Computed values

lithium barium aluminum antimonide LiBaAlSb₂ in I4̄m2 by r²SCAN => harmonic mean of the directional hole effective masses 0.369 m_e
InAsO4 in I41/a by DD-r²SCANH => calculated lowest direct bandgap 4.676 eV
Ga₂MgGeN₄ in I4̄2m, -0.5% uniaxial strain along [001] by HSE06 => cell volume per atom 11.5 A^3/atom
POFCl₂ in P2₁/c, at 6 GPa by MACE-MPA-0+D3(BJ) (machine-learned potential) => lowest ω_opt(Γ) (< 0 if imaginary) 72.92 cm-1
HgSnSrO₂Br₂ in Cm by r²SCAN (remark: without LO-TO splitting) => highest-frequency Γ mode without LO–TO splitting 536 cm-1
sodium lithium scandium telluride NaLiSc₂Te₄ in I4̄ by HSE06 => cell volume per atom 36.4 A^3/atom
zinc-blende cadmium monosulfide, +0.8% uniaxial strain along [111] by LDA => strain energy per atom 0.282 meV atom⁻¹, stress along the uniaxial loading direction (positive for tension) 0.586 GPa
GePb2Te3 in P-3m1, at 6 GPa by PET-OMAD-S (machine-learned potential) => lowest ω_opt(Γ) (< 0 if imaginary) 69.05 cm-1
GaIn₂N₂As in P3m1, +1.5% shear strain between [1-100] and [11-20] by HSE06 => calculated band gap 0.00 eV
NbRhPtAg intermetallic in I4̄m2 by LDA => formation enthalpy -0.35 eV/atom
TiSiC₂ in P3m1 by PBEsol => lowest ω_opt(Γ) (< 0 if imaginary) 200.3 cm-1
MgHg2ZnSe4 in P-42m by EV93 => harmonic mean of the directional hole effective masses 0.237 m_e
HfTaGaC in P-3m1, -1% biaxial strain in the (11-20) plane by PET-MAD-S 1.6 (machine-learned potential) (remark: without LO-TO splitting) => highest-frequency Γ mode without LO–TO splitting 614 cm-1
Mg₂La₂Pd intermetallic in I4/mmm, -1.5% biaxial strain in the (001) plane by HSE06 (remark: without LO-TO splitting) => highest-frequency Γ mode without LO–TO splitting 225 cm-1
copper zinc germanide Cu₆ZnGe in P6̄m2 by PBEsol (remark: without LO-TO splitting) => highest-frequency Γ mode without LO–TO splitting 248 cm-1
tricopper nitride in P6₃22, on the lattice of Ni3N by LDA => calculated band gap 0.00 eV [experiment: unstrained Cu3N (anti-ReO3, Pm-3m): optical gap 1.92 eV (UV-vis absorption)]
CaKBN₂ in I4̄m2 by PBE0 => calculated band gap 3.24 eV
Rh3Ni in P-6m2 by PBEsol (remark: not the ground state; doubtful) => formation enthalpy 0.08 eV/atom
rock-salt indium monoarsenide in Fm3̄m, -4.5% uniaxial strain along [110] by HISS => electronic DOS in a window of about ±0.2 eV centered on the Fermi energy 0.408 states/eV per atom, ⟨vF⟩ 8.999 10⁵ m/s, stress along the uniaxial loading direction (positive for tension) -4.000 GPa
CdCaSrAsSb in Cmc2₁ by r²SCAN => cell volume per atom 29.6 A^3/atom
AuAg₂ intermetallic in C2/m by r²SCAN => electronic DOS in a window of about ±0.4 eV centered on the Fermi energy 0.243 states/eV per atom
wakefieldite (yttrium vanadate), at 1.5 GPa by HSE06+BSE => Eb (lowest direct exciton) 1.056 eV, energy of the first bright exciton 3.954 eV, refractive index at λ = 589 nm from the Bethe–Salpeter equation 2.122 [experiment: YVO4 (zircon type, I41/amd) at ambient pressure: refractive index 1.98 (at 589 nm, synthetic)]
Pt₃Ni₂Au intermetallic in P4/mmm by PBEsol => c13 201.8 GPa, c33 284.9 GPa, c44 84.89 GPa, highest spin magnetic moment among all atomic sites 0.712 μB, VRH Poisson's ratio 0.358, polycrystalline longitudinal sound velocity 4.361 km/s
SrAgGa₃ intermetallic in I4mm by MACE-MPA-0 (machine-learned potential) => lowest ω_opt(Γ) (< 0 if imaginary) 58.67 cm-1